Computed values

When Cu2InAlO4 (#12) (biaxially strained by -1% in the (001) plane) is calculated with AM05 (remark: doubtful), the hole mass (harmonic mean over directions) is 2.983 m_e.
We ran PBE on Ge3Si3N8 (#146) ([0001] axis strained by +1%, remaining dimensions unchanged) (remark: doubtful) and found that its hole mass (harmonic mean over directions) is 1.374 m_e.
We ran LAK on Pb3MgSe4 (#166) and found that its hole mass (harmonic mean over directions) is 0.206 m_e.
We ran PBE on GeSi2 (#15) (biaxially strained by -2.4% in the (001) plane) and found that its hole mass (harmonic mean over directions) is 0.229 m_e and its mean in-plane stress, positive in tension is -5.213 GPa.
When CdZn5STe5 (#156) is calculated with PBEsol (remark: doubtful: the gap is so narrow that the bands may be inverted), the hole mass (harmonic mean over directions) is 0.233 m_e.
When Ba4Zr3SnO12 (#123) (biaxially strained by -1% in the (001) plane) is calculated with PBEsol, the hole mass (harmonic mean over directions) is 1.640 m_e, the energy relative to the unstrained cell is 3.262 meV/atom and the mean in-plane stress, positive in tension is -3.691 GPa.
We ran LDA (VWN) on YAlO3 (I4/mcm) (remark: doubtful) and found that its hole mass (harmonic mean over directions) is 0.975 m_e.
We ran LDA on ScSbSe2Te (#160) and found that its hole mass (harmonic mean over directions) is 0.684 m_e, its shear modulus (Hill average) is 23.44 GPa, its Young's modulus (Hill average) is 58.70 GPa, its elastic constant C11 is 89.07 GPa and its elastic constant C12 is 29.63 GPa.